Calculated properties

InSb/MgTe heterojunction, coherently strained to (110)-oriented InSb by HSE06 + spin-orbit coupling (remark: this method failed a lab check: barrier for electrons) -> conduction-band offset (MgTe minus InSb) 1.314 eV
Fm-3m LaMg3(111) on P21/c BaO2H2(10-1) by r²SCAN+rVV10 -> minimum interfacial distance 2.35 Å, interfacial dipole energy 1.87 eV
ZrSi2 (010)/SiC2N4 (110) interface by r²SCAN+rVV10 -> minimum interfacial distance 2.09 Å, interfacial dipole energy -1.26 eV
crystalline Cu3W gate on a-HfO2, interfacial oxygen 4.5 nm⁻² by r²SCAN (remark: a learned potential made the glass; this method failed its lab check) -> effective work function (EWF) 4.699 eV
P4/nmm TmOI(001) on Fm-3m PbSe(100) by r²SCAN+rVV10 with HSE06 band edges (remark: 4f levels left out) -> valence-band offset (TmOI minus PbSe) -2.27 eV
IrSi/Si (111), with Mg segregation by r²SCAN with HSE06 band edges (remark: this method failed its lab check) -> n-type Schottky barrier height 0.71 eV, p-type Schottky barrier height 0.41 eV
CrB/ZnO (10-10) by r²SCAN with HSE06 band edges (remark: this method failed its lab check) -> n-type Schottky barrier height -0.08 eV, p-type Schottky barrier height 2.58 eV
Re (0001) bonded to MgO (001) by r²SCAN+rVV10 -> interface distance d_int 2.66 Å
Cmce Ga(100) on P63/mmc Ti(0001) by r²SCAN+rVV10 -> interfacial work of separation 3.38 J/m², minimum interfacial distance 2.59 Å, Φ(Ga) − Φ(Ti) -0.23 eV
TiSi (001) deposited on RbAu (110) by r²SCAN+rVV10 with HSE06 band edges (remark: this method failed a lab check: a barrier's change between two metals on one substrate) -> n-type Schottky barrier height -0.29 eV, p-type Schottky barrier height 0.47 eV
NaHoS2 (10-14)/PbZrO3 (100) interface by r²SCAN+rVV10 -> interfacial work of separation 0.75 J/m², minimum interfacial distance 2.14 Å, interfacial dipole energy -0.02 eV
IrGa/BAs (001) by r²SCAN with HSE06 band edges (remark: this method failed its lab check) -> n-type Schottky barrier height 1.41 eV, p-type Schottky barrier height 0.35 eV